{"compound": "CoO2 (cobalt dioxide)", "space_group": "#12", "method": "a test of r²SCAN+U+rVV10's magnetic order (no splitting calculated)", "remark": "not an altermagnet", "HSE06 mean altermagnetic band splitting [eV]": 0.000}
{"compound": "Gd2Zr2O7", "space_group": "Fd-3m", "method": "hybrid DFT (HSE06)", "HSE06 mean altermagnetic band splitting [eV]": 0.0203}
{"compound": "V4SiSe4S4", "space_group": "#216", "method": "a test of r²SCAN's magnetic order (no splitting calculated)", "remark": "not an altermagnet", "HSE06 mean altermagnetic band splitting [eV]": 0.000}
{"compound": "CuC6H10O4N2·2H2O", "space_group": "#4", "method": "hybrid DFT (HSE06)", "HSE06 mean altermagnetic band splitting [eV]": 0.0241}
{"compound": "RbYMnWO6", "space_group": "#4", "method": "a test of r²SCAN's magnetic order (no splitting calculated)", "remark": "not an altermagnet", "HSE06 mean altermagnetic band splitting [eV]": 0.000}
{"compound": "Li2VF6", "space_group": "P42/mnm", "method": "a test of r²SCAN+U's magnetic order (no splitting calculated)", "remark": "not an altermagnet", "HSE06 mean altermagnetic band splitting [eV]": 0.000}
{"compound": "Ni3(PO4)(P2O7)", "space_group": "#14", "method": "a test of r²SCAN+U's magnetic order (no splitting calculated)", "remark": "not an altermagnet", "HSE06 mean altermagnetic band splitting [eV]": 0.000}
{"compound": "γ-nickel(II) orthosilicate", "method": "a test of r²SCAN's magnetic order (no splitting calculated)", "remark": "not an altermagnet", "HSE06 mean altermagnetic band splitting [eV]": 0.000}
{"compound": "CuZnW2O8", "space_group": "#1", "method": "a test of r²SCAN+U's magnetic order (no splitting calculated)", "remark": "not an altermagnet", "HSE06 mean altermagnetic band splitting [eV]": 0.000}
{"compound": "GdY3V4O16", "space_group": "C222", "method": "a test of r²SCAN's magnetic order (no splitting calculated)", "remark": "not an altermagnet", "HSE06 mean altermagnetic band splitting [eV]": 0.000}
{"compound": "CuCrTeO6", "space_group": "#102", "method": "a test of r²SCAN+U's magnetic order (no splitting calculated)", "remark": "not an altermagnet", "HSE06 mean altermagnetic band splitting [eV]": 0.000}
{"compound": "MgMoO3", "space_group": "#62", "method": "a study of an altermagnet's splitting in HSE06 (with r²SCAN+U's k-mesh correction)", "remark": "from a coarse k-mesh", "HSE06 mean altermagnetic band splitting [eV]": 0.008}